{"compound": "silicon (Si)", "system": "Zn-Zn pair (Zn_Si–Zn_Si), paramagnetic S = 1/2 center, net charge -1, roughly C2h geometry", "method": "hybrid DFT (HSE06)", "remark": "probably depends on the cell's size", "total net spin on silicon atoms [electrons]": 0.88, "total net spin on zinc atoms [electrons]": 0.12}